Simulation summary

Within hybrid DFT (HSE06), In<sub>2</sub>Ga<sub>3</sub>AlNP<sub>5</sub> (Cm, monoclinic) (remark: doubtful: it includes the strain energy of another functional's geometry) is found to have an energy of mixing ΔE<sub>mix</sub> (reference states: In<sub>5</sub>AlNP<sub>5</sub> and Ga<sub>5</sub>AlNP<sub>5</sub>, both in space group Cm) of -11.33 meV atom⁻¹. In<sub>4</sub>GaAlNP<sub>5</sub> (Cm, monoclinic) was studied in PET-MAD-S 1.6 (machine-learned potential) (remark: doubtful: the cell and its end members may not have kept one structure), where its energy of mixing ΔE<sub>mix</sub> (reference states: In<sub>5</sub>AlNP<sub>5</sub> and Ga<sub>5</sub>AlNP<sub>5</sub>, both in space group Cm) equals 56.47 meV atom⁻¹.